DFT results

| Crystal | Space group | Functional | Result |
|---|---|---|---|
| monoclinic In2AuAg6 | C2/m, no. 12 | r²SCAN | Ag 4d orbital occupancy per atom 9.8; band center ε_4d − EF of occupied Ag states -5.02 eV; Au 5d orbital occupancy per atom 9.7; band center ε_5d − EF of occupied Au states -4.79 eV; In 5s orbital occupancy per atom 1.4; band center ε_5s − EF of occupied In states -5.95 eV |
| rhombohedral Zr4YbS8 | R-3m, no. 166 | r²SCAN | Yb 5d orbital occupancy per atom 1.8; Yb 4f orbital occupancy per atom 13.7; band center ε_4f − EF of occupied Yb states -0.52 eV; Zr 4d orbital occupancy per atom 2.7; S 3p orbital occupancy per atom 4.6; band center ε_3p − EF of occupied S states -4.09 eV |
| C16H15N2O3P | P-1 | r2SCAN+rVV10 | O 2p orbital occupancy per atom 5.0; centroid of the occupied O 2p PDOS (E_VBM = 0) -2.49 eV; N 2p orbital occupancy per atom 3.6; centroid of the occupied N 2p PDOS (E_VBM = 0) -4.71 eV |
| Ru2MnGa | P4/mmm | r²SCAN | Ru 4d orbital occupancy per atom 7.4; band center ε_4d − EF of occupied Ru states -2.33 eV; Mn 3d orbital occupancy per atom 5.5; band center ε_3d − EF of occupied Mn states -2.86 eV; Ga 4s orbital occupancy per atom 1.0; band center ε_4s − EF of occupied Ga states -7.38 eV |
| trigonal In4Ca2Sr2Ba3 | P-3m1, no. 164 | r²SCAN | Ba 5p orbital occupancy per atom 6.0; band center ε_5p − EF of occupied Ba states -14.23 eV; In 5s orbital occupancy per atom 1.7; band center ε_5s − EF of occupied In states -5.07 eV; In 5p orbital occupancy per atom 3.3; band center ε_5p − EF of occupied In states -0.94 eV |
| LaCo2Al3 | Cmcm | r²SCAN | Al 3p orbital occupancy per atom 2.3; band center ε_3p − EF of occupied Al states -3.19 eV |
| orthorhombic Zn4IrMn | Cmcm, no. 63 | r²SCAN | Mn 3d orbital occupancy per atom 5.7; band center ε_3d − EF of occupied Mn states -3.18 eV; Ir 5d orbital occupancy per atom 8.5; band center ε_5d − EF of occupied Ir states -2.74 eV; Zn 3d orbital occupancy per atom 10; band center ε_3d − EF of occupied Zn states -7.72 eV |
| rhombohedral VCrS3 | R-3, no. 148 | r²SCAN | Cr 3d orbital occupancy per atom 4.7; centroid of the occupied Cr 3d PDOS (E_VBM = 0) -2.55 eV; V 3d orbital occupancy per atom 3.7; centroid of the occupied V 3d PDOS (E_VBM = 0) -2.08 eV; S 3p orbital occupancy per atom 4.7; centroid of the occupied S 3p PDOS (E_VBM = 0) -3.43 eV |
| monoclinic Cu7Pd3 | C2/m, no. 12 | r²SCAN | Pd 4d orbital occupancy per atom 9.5; band center ε_4d − EF of occupied Pd states -2.91 eV; Cu 3d orbital occupancy per atom 9.8; band center ε_3d − EF of occupied Cu states -2.47 eV |
| orthorhombic CoSr2O4 | Cmce, no. 64 | r2SCAN+U | Co 3d orbital occupancy per atom 6.8; centroid of the occupied Co 3d PDOS (E_VBM = 0) -4.78 eV; O 2p orbital occupancy per atom 5.1; centroid of the occupied O 2p PDOS (E_VBM = 0) -2.01 eV |
| BaCuMgTe3 | Cmcm | r2SCAN+rVV10 | Ba 5p orbital occupancy per atom 6.0; band center ε_5p − EF of occupied Ba states -13.17 eV; Cu 3d orbital occupancy per atom 9.8; band center ε_3d − EF of occupied Cu states -2.37 eV; Te 5s orbital occupancy per atom 1.9; band center ε_5s − EF of occupied Te states -10.58 eV |
| orthorhombic AgTl2Br2Cl2 | Pmm2, no. 25 | r2SCAN+rVV10 | Tl 6s orbital occupancy per atom 2.0; centroid of the occupied Tl 6s PDOS (E_VBM = 0) -3.47 eV; Tl 6p orbital occupancy per atom 0.8; Ag 4d orbital occupancy per atom 9.6; centroid of the occupied Ag 4d PDOS (E_VBM = 0) -3.91 eV; Br 4p orbital occupancy per atom 5.3 |
| monoclinic Pt4RhTa | C2/m, no. 12 | r²SCAN | Ta 5d orbital occupancy per atom 3.7; band center ε_5d − EF of occupied Ta states -3.76 eV; Rh 4d orbital occupancy per atom 8.3; band center ε_4d − EF of occupied Rh states -2.85 eV; Pt 5d orbital occupancy per atom 8.9; band center ε_5d − EF of occupied Pt states -3.83 eV |
| monoclinic TiCl3 (titanous chloride) | C2/c, no. 15 | r2SCAN+U+rVV10 | Ti 3d orbital occupancy per atom 2.4; centroid of the occupied Ti 3d PDOS (E_VBM = 0) -2.58 eV; Cl 3p orbital occupancy per atom 5.4; centroid of the occupied Cl 3p PDOS (E_VBM = 0) -3.26 eV |
| tetragonal Ga4Pt3IrSr2 | P-4m2, no. 115 | r²SCAN | Ga 4p orbital occupancy per atom 2.3; band center ε_4p − EF of occupied Ga states -3.41 eV |
| cubic Mg3Sc | Fm-3m, no. 225 | r²SCAN | Sc 3d orbital occupancy per atom 2.4; band center ε_3d − EF of occupied Sc states -1.16 eV |
| orthorhombic Fe2ScC2 | Fddd, no. 70 | r²SCAN | Sc 3d orbital occupancy per atom 1.8; band center ε_3d − EF of occupied Sc states -3.06 eV; Fe 3d orbital occupancy per atom 6.7; band center ε_3d − EF of occupied Fe states -2.73 eV; C 2p orbital occupancy per atom 3.4; band center ε_2p − EF of occupied C states -5.14 eV |
| BaYPuO6 | P-31c | r2SCAN+U | Pu 5f orbital occupancy per atom 4.7; centroid of the occupied Pu 5f PDOS (E_VBM = 0) -1.74 eV; O 2p orbital occupancy per atom 4.7; centroid of the occupied O 2p PDOS (E_VBM = 0) -1.83 eV |
| monoclinic ordered Zn2Ga0.5Al2.5 | C2/m, no. 12 | r²SCAN | Al 3p orbital occupancy per atom 2.5; band center ε_3p − EF of occupied Al states -4.46 eV |
| Ta2Mn | Cmcm | r²SCAN | Ta 5d orbital occupancy per atom 4.0; band center ε_5d − EF of occupied Ta states -2.42 eV; Mn 3d orbital occupancy per atom 5.9; band center ε_3d − EF of occupied Mn states -1.79 eV |
| monoclinic CrSbS2 | Pc, no. 7 | r2SCAN+rVV10 | Cr 3d orbital occupancy per atom 4.7; band center ε_3d − EF of occupied Cr states -2.83 eV; Sb 5s orbital occupancy per atom 1.8; band center ε_5s − EF of occupied Sb states -8.97 eV; Sb 5p orbital occupancy per atom 2.8; band center ε_5p − EF of occupied Sb states -3.45 eV |
| CaPd2In5 | Immm | r²SCAN | Pd 4d orbital occupancy per atom 9.4; band center ε_4d − EF of occupied Pd states -3.36 eV; In 5s orbital occupancy per atom 1.1; band center ε_5s − EF of occupied In states -5.69 eV; In 5p orbital occupancy per atom 2.1; band center ε_5p − EF of occupied In states -3.24 eV |
| trigonal PuNpKBr6 | P-31c, no. 163 | r2SCAN+U | Pu 5f orbital occupancy per atom 5.9; centroid of the occupied Pu 5f PDOS (E_VBM = 0) -0.36 eV; Br 4p orbital occupancy per atom 5.4; centroid of the occupied Br 4p PDOS (E_VBM = 0) -4.77 eV |
| Ca2Rh4AgSb3 | P-4m2 | r²SCAN | Sb 5p orbital occupancy per atom 3.6; band center ε_5p − EF of occupied Sb states -3.91 eV |
| cubic ZrFeTe | F-43m, no. 216 | r²SCAN | Te 5p orbital occupancy per atom 4.2; centroid of the occupied Te 5p PDOS (E_VBM = 0) -4.87 eV |
| cubic HfAg3TlTe4 | P-43m, no. 215 | r2SCAN+rVV10 | Tl 6s orbital occupancy per atom 1.9; centroid of the occupied Tl 6s PDOS (E_VBM = 0) -4.61 eV; Tl 6p orbital occupancy per atom 1.1; Ag 4d orbital occupancy per atom 9.9; centroid of the occupied Ag 4d PDOS (E_VBM = 0) -3.70 eV; Hf 5d orbital occupancy per atom 3.0 |
| orthorhombic ReMg2KN4 | Pmn21, no. 31 | r²SCAN | K 3p orbital occupancy per atom 6.0; centroid of the occupied K 3p PDOS (E_VBM = 0) -12.20 eV; Re 5d orbital occupancy per atom 4.2; centroid of the occupied Re 5d PDOS (E_VBM = 0) -4.19 eV; N 2p orbital occupancy per atom 4.4; centroid of the occupied N 2p PDOS (E_VBM = 0) -2.17 eV |
| triclinic C11H8AgN3O3S | P-1, no. 2 | r2SCAN+rVV10 | N 2p orbital occupancy per atom 3.3; centroid of the occupied N 2p PDOS (E_VBM = 0) -4.21 eV; H 1s orbital occupancy per atom 0.7; centroid of the occupied H 1s PDOS (E_VBM = 0) -6.16 eV; S 3p orbital occupancy per atom 1.5; centroid of the occupied S 3p PDOS (E_VBM = 0) -7.31 eV |
| triclinic C24H31KN4O16 | P-1, no. 2 | r2SCAN+rVV10 | N 2p orbital occupancy per atom 1.9; centroid of the occupied N 2p PDOS (E_VBM = 0) -7.86 eV; H 1s orbital occupancy per atom 0.7; centroid of the occupied H 1s PDOS (E_VBM = 0) -5.16 eV |
| rhombohedral NpRbF6 | R-3, no. 148 | r2SCAN+U | F 2p orbital occupancy per atom 5.4; centroid of the occupied F 2p PDOS (E_VBM = 0) -3.29 eV |
| Ca2Nb2O7 | Fd-3m | r²SCAN | Nb 4d orbital occupancy per atom 2.5; centroid of the occupied Nb 4d PDOS (E_VBM = 0) -5.10 eV; O 2p orbital occupancy per atom 5.0; centroid of the occupied O 2p PDOS (E_VBM = 0) -3.21 eV |
| Dy6Zn23 | Fm-3m | r²SCAN | Dy 5d orbital occupancy per atom 2.9; band center ε_5d − EF of occupied Dy states -2.04 eV; Zn 3d orbital occupancy per atom 10; band center ε_3d − EF of occupied Zn states -7.67 eV |